Simulation summary

Within r2SCAN, silicon substituting for sulfur (SiS) in sphalerite (zinc monosulfide) is found to have a closest silicon–sulfur distance, charge state +4 of 2.28 angstrom, an off-center displacement of Si (charge state +4) of 1.98 angstrom, a closest silicon–zinc distance, charge state -1 of 2.27 angstrom and an off-center displacement of Si (charge state -1) of 0.07 angstrom.